Calculations on a (100) slab of cristobalite-type boron arsenate (I-4, #82) (slab thickness = 6.9 Å) with PBE+D3(BJ) yield an electron affinity χ of 3.70 eV.
Calculations on a (11-20) slab of indium mononitride (InN) (slab thickness = 7.1 Å) with MS2 yield a VBM depth below vacuum of 5.40 eV.
Calculations on As3 Li4 P1 Zn4 (P-43m, #215) with DFT-r2SCAN yield a length of lattice vector a of 5.856 Å.
Calculations on a sheet of antimony(III) selenide (Sb2Se3) (Pnma, #62) (2L) with PBE+D3(BJ) yield a computed bandgap energy of 0.76 eV. In the lab, bulk Sb2Se3 (orthorhombic, Pnma) shows a band gap of 1.2 eV (0 K, approximate).